Simulation summary

DFT (LDA) run on SnS monolayer (SnS structure type), in a form that is relaxed from a start with the two planes slid opposite ways, and the metals close together between the chalcogens, on the polar form's lattice (remark: not checked against measurements) finished: energy relative to the polar form = 473.80 meV per 4-atom cell
DFT-r2SCAN run on monolayer Pb2SSe in the SnS structure, Pb and S on top, Pb and Se at the bottom, in a form with no polar shift, on its own relaxed lattice (remark: not checked against measurements) finished: energy relative to the polar form = 6.05 meV per 4-atom cell
r2SCAN+rVV10 run on 1L-GeS in the SnS-type phase, at +2% strain along the zigzag axis with the other axis held, in a form that is relaxed from a start with the two planes slid opposite ways, and the metals close together between the chalcogens, on the polar form's lattice (remark: not checked against measurements) finished: energy relative to the polar form = 26.27 meV per 4-atom cell
DFT-PBEsol run on 1L-SiS in the SnS-type phase, in a form that is relaxed from a start with the two planes slid opposite ways, and the metals close together between the chalcogens, on the polar form's lattice (remark: not checked against measurements; the gap closes away from the polar form, so it's sensitive to the k-mesh; the gap closes, so it's sensitive to the k-mesh) finished: energy relative to the polar form = -718.83 meV per 4-atom cell
DFT (LDA) run on 1L-SnSe in the SnS-type phase, at +4% strain along the zigzag axis with the other axis held, in a form that is relaxed from a start with the two planes slid opposite ways, and the metals close together between the chalcogens, on the polar form's lattice (remark: not checked against measurements; the polar form is unstable) finished: energy relative to the polar form = 397.25 meV per 4-atom cell